First-principles data

According to PBE, Hf$_2$TaNb$_2$N$_5$ (space group #44) has a density of electronic states g(E) within roughly 0.4 eV on either side of the Fermi level of 0.375 states/eV per atom. At the MACE-MPA-0 (machine-learned potential) level, a neutral O self-interstitial in bixbyite indium sesquioxide (40-site supercell, μ_O at the O-rich limit) shows an E$_{form}$ of 1.47 eV. According to r²SCAN, the silver indium disulfide (110) surface (space group #33) (thickness t = 10.6 Å) has an E$_{surf}$ of 0.53 J/m^2. At the PBEsol level, Al$_4$ZrTiO$_{10}$ (space group #38) shows an ε(0) of 18.5.